First-principles data

Crystal; Symmetry; Case; Functional; Energy of formation [eV per atom]
tetragonal Cu₁₆Zn₈ThGe₇S₃₂; P4̄2m; -; r²SCAN; -0.61
hexagonal HfTi₂O₃; P6̄2m; -; r²SCAN; -2.78
triclinic RbLi₁₁TaSb₃S₁₆; P1̄; -; PBEsol; -0.92
triclinic InGa₇O₁₂; P1̄; -; HSE06; -1.91
cubic Hf₃Pt₃Sb₄; I4̄3d; -; HSEsol; -0.94
tetragonal TlCu₁₆B₁₅S₃₂; P4̄; -; r2SCANh; -0.45
hexagonal Hf₃Ta₂W₂B₆C₄; P6̄m2; -; r²SCAN; -0.63
monoclinic AlGe₈; C2/m; -; r²SCAN; 0.04
Pt5Ga2; Ibam; -; r²SCAN; -0.43
tetragonal Cd₁₄TiTe₁₆; P4̄2m; -; r2SCAN+rVV10; -0.47
monoclinic CaAl₃; P2₁/m; spin-unpolarized; r²SCAN; -0.25
rhombohedral MnPd₆Bi; R3̄m; -; r²SCAN; -0.30
tetragonal Sc₂Rh₃Cd₂; I4/mmm; -; r²SCAN; -0.70
Ru4GaAl4Ge; Pmm2; -; r²SCAN; -0.64
hexagonal Li₂ZnSi; P6₃/mmc; -; r²SCAN; -0.32
Nb16N17; Pmm2; -; r²SCAN; -1.30